DFT results

| Compound | Symmetry | System | Method | Remark | Result |
|---|---|---|---|---|---|
| Co-Ni compound CoNi2 | I4/mmm | ε_biax = -1% in the (001) plane | optB88-vdW | - | V/N 10.7 Å³ per atom |
| Ti2IrCo5 | Amm2 | - | HSE06 | - | density of states within about 0.2 eV of the Fermi energy 0.638 states/eV per atom |
| Nb-Ru-Al compound Nb2RuAl3 | R-3m | - | r2SCAN | - | ab-plane electron-phonon resistivity at 300 K 47.85 μΩ cm; phonon-limited resistivity along the c axis at 300 K 49.05 μΩ cm; electron-phonon mass enhancement parameter λ 0.747; mean free path l_e of conduction electrons at 300 K 2.919 nm |
| vanadium platinum silicide V2PtSi2 | Immm | cell parameters taken from V2NiSi2 | PET-OMat-S (machine-learned potential) | without LO-TO splitting | highest phonon wavenumber at q = 0 (without LO–TO splitting) 664 cm⁻¹ |
| Co-Ni-In compound Co2NiIn3 | C2/m | - | r2SCAN | - | V/N 15.4 Å³ per atom |
| Cu2ZnSiTe4 | I-4 | - | r2SCAN | - | enthalpy of formation -0.23 eV/atom |
| NaLi2Bi | Immm | - | r2SCAN | - | enthalpy of formation -0.60 eV/atom |
| In2Al4P3As3 | P3m1 | - | PBEsol | - | V/N 23.2 Å³ per atom |